DFT results

## triclinic FrGaSeS [P-1]
r²SCAN+rVV10 results
average Fr Bader charge: 0.84 e
average Ga Bader charge: 1.17 e
average Se Bader charge: -0.94 e
average S Bader charge: -1.07 e

## tetragonal K<sub>2</sub>BaNb<sub>2</sub>O<sub>7</sub> [I4/mmm]
r²SCAN results
average K Bader charge: 0.85 e
average Ba Bader charge: 1.58 e
average Nb Bader charge: 2.83 e
average O Bader charge: -1.28 e

## rhombohedral La<sub>2</sub>Zn<sub>15</sub>In<sub>2</sub> [R-3m]
r²SCAN results
average La Bader charge: 1.37 e
average Zn Bader charge: -0.17 e
average In Bader charge: -0.10 e

## Y2Fe5B4 [Fmmm]
r²SCAN results
average Y Bader charge: 1.69 e
average Fe Bader charge: 0.01 e
average B Bader charge: -0.85 e

## monoclinic PbCo<sub>2</sub>(HPO<sub>4</sub>)(PO<sub>4</sub>)(OH)·H<sub>2</sub>O [P2<sub>1</sub>/m]
r²SCAN+U results
average Pb Bader charge: 1.54 e
average Co Bader charge: 1.47 e
average H Bader charge: 0.63 e
average P Bader charge: 3.86 e
average O Bader charge: -1.47 e

## Ti2MnIr2AgGa2 [P-4m2]
r²SCAN results
average Ti Bader charge: 1.43 e
average Mn Bader charge: 0.33 e
average Ir Bader charge: -1.70 e
average Ag Bader charge: -0.31 e
average Ga Bader charge: 0.26 e

## YZnPO [R-3m]
r²SCAN results
average Y Bader charge: 2.13 e
average Zn Bader charge: 0.65 e
average P Bader charge: -1.33 e
average O Bader charge: -1.45 e

## YCo2SiP [I4mm]
r²SCAN results
average Y Bader charge: 1.73 e
average Co Bader charge: -0.34 e
average Si Bader charge: 0.02 e
average P Bader charge: -1.08 e

## monoclinic IrPdSb<sub>4</sub> [P2<sub>1</sub>/c]
r²SCAN results
average Ir Bader charge: -0.89 e
average Pd Bader charge: -0.52 e
average Sb Bader charge: 0.35 e

## cubic Nb<sub>4</sub>Fe<sub>2</sub>C [Fd-3m]
r²SCAN results
average Nb Bader charge: 0.83 e
average Fe Bader charge: -0.69 e
average C Bader charge: -1.95 e

## BaIn3Bi4 [C2/m]
r²SCAN+rVV10 results
average Ba Bader charge: 1.32 e
average In Bader charge: 0.06 e
average Bi Bader charge: -0.38 e

## tetragonal Ca<sub>4</sub>BiPO [I4mm]
r²SCAN results
average Ca Bader charge: 1.43 e
average Bi Bader charge: -2.07 e
average P Bader charge: -2.13 e
average O Bader charge: -1.53 e

## NiPdGa2 [P21]
r²SCAN results
average Ni Bader charge: -0.25 e
average Pd Bader charge: -0.63 e
average Ga Bader charge: 0.44 e

## Cs3Er3US8 [R-3m]
r²SCAN+rVV10 results
average Cs Bader charge: 0.81 e
average Er Bader charge: 1.98 e
average U Bader charge: 2.13 e
average S Bader charge: -1.31 e

## orthorhombic C<sub>8</sub>H<sub>16</sub>CuN<sub>2</sub>O<sub>5</sub> [Pmmn]
r²SCAN+rVV10 results
average N Bader charge: -1.04 e
average H Bader charge: 0.13 e
average Cu Bader charge: 1.16 e
average C Bader charge: 0.65 e
average O Bader charge: -1.26 e

## HfV2F8 [C2/m]
r²SCAN+U results
average Hf Bader charge: 2.92 e
average V Bader charge: 1.65 e
average F Bader charge: -0.78 e

## monoclinic K<sub>2</sub>Tl<sub>2</sub>SnO<sub>6</sub> [C2/m]
r²SCAN results
average K Bader charge: 0.85 e
average Tl Bader charge: 1.54 e
average Sn Bader charge: 2.47 e
average O Bader charge: -1.21 e

## orthorhombic K<sub>3</sub>LuB<sub>24</sub> [Amm2]
r²SCAN results
average K Bader charge: 0.79 e
average Lu Bader charge: 2.05 e
average B Bader charge: -0.18 e

## ScPdAl [Pnma]
r²SCAN results
average Sc Bader charge: 1.58 e
average Pd Bader charge: -2.80 e
average Al Bader charge: 1.22 e

## YTiSi2O7 [C2]
r²SCAN+U results
average Y Bader charge: 2.31 e
average Ti Bader charge: 2.13 e
average Si Bader charge: 3.33 e
average O Bader charge: -1.58 e

## Gd2USe5 [Pnma]
r²SCAN results
average Gd Bader charge: 1.87 e
average U Bader charge: 1.98 e
average Se Bader charge: -1.15 e

## ErCo5P3 [Pnma]
r²SCAN results
average Er Bader charge: 1.65 e
average Co Bader charge: 0.10 e
average P Bader charge: -0.71 e

## Pd8Bi [I4/mmm]
r²SCAN results
average Pd Bader charge: -0.09 e
average Bi Bader charge: 0.75 e

## tetragonal ScTiPt<sub>6</sub> [P4/mmm]
r²SCAN results
average Sc Bader charge: 1.72 e
average Ti Bader charge: 1.71 e
average Pt Bader charge: -0.57 e